According to r²SCAN, the (01$\bar{1}$2) BaMg$_2$N$_2$ surface (P$\bar{3}$m1, trigonal) has a surface formation energy of 0.67 J/m2.

According to r²SCAN, the (001) O$_6$Ti$_8$Yb surface (C2/m, monoclinic) has a surface formation energy of 1.15 J/m2.

According to r²SCAN, the (11$\bar{3}$) N$_{17}$O$_7$Zr$_{16}$ surface (P1, triclinic) has a surface formation energy of 1.31 J/m2.

At the r²SCAN level, the (01-18) surface of LaYO2F2 (R3m) shows a surface formation energy of 0.77 J/m2.